Simulation summary

| crystal | case | theory | remark | iodine-hafnium distance in the transition-state geometry, for the bond that forms [Å] | hydrogen-fluorine distance in the transition-state geometry, for the bond that forms [Å] | H-I separation at the saddle point (bond broken in the reaction) [Å] | F-Hf distance at the transition state, a bond that the reaction breaks, shorter of two [Å] | F–Hf distance at the saddle point, longer of two bonds broken by the reaction [Å] | lower bound on the imaginary frequency of the first-order saddle point [cm⁻¹] |
|---|---|---|---|---|---|---|---|---|---|
| a-HfO₂ with an areal fluorine density of 6.7×10¹⁴ cm⁻² | ligand transfer F* + HI → I* + HF, which hands I to a top Hf atom (originally bonded to 5 F and 1 O), 1.19 nm² slab cell | r2SCAN+rVV10 | one patch of a glass that a learned potential made; the saddle covers only part of the step; the surface is metastable, as it has a lower form | 3.09 | 1.38 | 1.72 | 2.08 | 2.74 | 71 |